| Crystal | Case | Method | Remark | ΔE$_{seg}$ (bulk Mo substitutional reference, negative = exothermic segregation) [eV] |
|---|---|---|---|---|
| Sc at the Σ19 (116)[1$\bar{1}$0] STGB in bcc Mo | solute swapped for a Mo atom 2.6 Å from the plane of the boundary, one per 0.61 nm² of boundary area | r2SCAN | this method missed its lab check | -0.93 |